HSE06 ΔSCF on r2SCAN+rVV10 geometries run on α-cristobalite SiO2 (101) with silanol number αOH = 4.9 nm⁻² (single silanols), O atom (in C7H19HfN2O; bonded to C and Hf; accepting an H bond from O) of the adsorbed product of the step O-Hf(NEtMe)3* + MeOH → O-Hf(NEtMe)2(OMe)* + HNEtMe (earlier: Hf(NEtMe)4 binds at O-H and loses NEtMe as HNEtMe), coverage = 0.61/nm2 (remark: its lab check passed, but had no case like this; the product may have lower forms) finished: EB(O 1s) (adsorbate-free surface E_vac = 0, calibrated to one experimental line) = 536.78 eV, ΔEB(O 1s) relative to the substrate line = -1.18 eV
HSE06 ΔSCF on r2SCAN+rVV10 geometries run on surface-hydroxylated m-HfO2(-111) (2.3 OH_t and 2.3 OH_br per nm²), surface O atom (bonded to Hf, and to Hf of the adsorbate; accepting an H bond from O; level with the adsorbate-free surface's top heavy atom) beside the adsorbed product of the step O-Hf(NEt2)3* + H2O → O-Hf(NEt2)2(OH)* + HNEt2 (earlier: Hf(NEt2)4 binds at O-H and loses NEt2 as HNEt2), coverage = 0.76/nm2 (remark: its lab check passed, but had no case like this; the product may have lower forms) finished: EB(O 1s) (adsorbate-free surface E_vac = 0, calibrated to one experimental line) = 534.93 eV, ΔEB(O 1s) relative to the substrate line = -0.26 eV